Calculated properties

Formula	System	Theory	Remark	Highest harmonic LVM wavenumber of the defect in a rigid host [1/cm]	net charge on that F (Bader partitioning) [e]
F_O in amorphous In-Ga oxide (In:Ga = 3:1)	charge -1, as a fluoride ion, with two electrons trapped near it, with F bonded to In at 2.17 Å, In at 2.28 Å, In at 2.33 Å	r2SCAN	a learned potential made the glass; in a larger cell the conduction band may take its electrons	346	-0.82